Computed values

Formula  Space group  System  Functional  Remark  Result  observed
Cu4 Gd1 Sc1  Pmna  2/2 SL  r2SCAN meta-GGA  -  volume 16.6 Å3/atom  -
ZnCdSe2  R3m  1 + 1 superlattice  r2SCAN meta-GGA  -  Voigt–Reuss–Hill shear modulus 20.85 GPa; Hill-averaged Young's modulus 55.74 GPa; Poisson's ratio ν$_{H}$ in the Hill approximation 0.337; polycrystalline P-wave velocity 3.944 km/s; v$_{t}$ (polycrystal) 1.956 km/s; θ$_{D}$ from the mean sound velocity 221.8 K  -
Au1 La2 Li1 O2 S1 Te1  Pmm2  1/1 SL  vdW-DF2  -  E$_{f}$ -2.36 eV atom⁻¹  -
Hf3 Nb3 Si2  R-3  2/2 SL  PBEsol+DMFT  -  maximum dynamically screened moment of a d shell in the paramagnetic state 0.129 μB; largest instantaneous d-shell magnetic moment 1.730 μB; ratio of the quasiparticle effective mass to the band mass 1.054  -
N1 Sn1 Ti3  Cmcm  -  SevenNet-0 (machine-learned potential)  -  θ$_{D}$ from the mean sound velocity 365.8 K  -
Ag1 Cs1 F5 K1  Pmm2  2/2 SL  DFT-LDA  doubtful: it includes the strain energy of another functional's geometry  E$_{f}$ -2.19 eV atom⁻¹  -
NaSrZnBi  F-43m  -  r2SCAN meta-GGA  -  conduction-band effective mass 0.22 m_0  -
vanadium monoboride (VB)  Pnma  -  r2SCAN meta-GGA  -  E$_{f}$ -0.90 eV atom⁻¹  VB (Cmcm): formation enthalpy = -138.49 kJ/mol, or -0.71768 eV/atom (298 K)
Au2 Cd1 Sc4 Tl1  P4/mmm  2/2 SL  GGA-PBEsol  -  E$_{f}$ -0.59 eV atom⁻¹  -
ordered TlAlPSb$_{0.5}$As$_{0.5}$  Pm  2/2 SL  MS1  -  calculated VBM–CBM gap 0.00 eV  -
CrIrNi  P21/m  -  GGA-PBEsol  -  volume 11.9 Å3/atom  -
S4 Ta1 W1  R3m  2/2 SL  HSE06+D3(BJ)  -  E$_{f}$ -1.13 eV atom⁻¹  -